Simulation summary

ZrCuSi2 (P4/nmm), (100) surface, 5.5 Å film by AM05 -> work function 4.0 eV
CoAl(010) surface (C2/m), 7.7 Å thick film by PBE -> work function 4.7 eV
ZrSe3 (P21/m), sheet, 2 layers by PBE+D3(BJ) -> work function 5.2 eV
CeFeSi (P4/nmm), (100) surface, 10.0 Å film by PBEsol -> work function 3.2 eV
SrGaAl, (112̄0) thin film, approximately 11 Å thick, with Sn on the outermost Al sites by PBEsol -> work function 3.8 eV
TiTa₂Si₆(001) surface (C222), 19.8 Å thick film by PBE -> work function 4.1 eV
TaNbCN(112̄0) surface (R3m), 6.3 Å thick film by PBE -> work function 3.9 eV
NaCl-type HfC(110) surface, 4.9 Å thick film by PBE -> work function 3.6 eV; vs experiment: HfC (Fm-3m): work function 3.4 eV